## InPd4BiSb2 (space group Imm2)
HSE06 results
average volume per atom: 20.7 Å3/atom

## Ti2Te3 (space group C2/m), (100) surface, 18.0 Å film
r2SCAN results
avg. NN distance r_NN: 2.743 Å
extent of the slab's atomic coordinates along the surface normal: 16.10 Å
minimum distance between any two atoms: 2.643 Å

## Mg2MnCl6 (space group C2/m), sheet, 2 layers
vdW-DF-C09 results
net magnetization: 0.56 Bohr magnetons per atom

## ZrCr6Ge6 (space group P6/mmm)
MS-PBEl results
density of states within about 0.4 eV of the Fermi energy: 0.701 states/eV per atom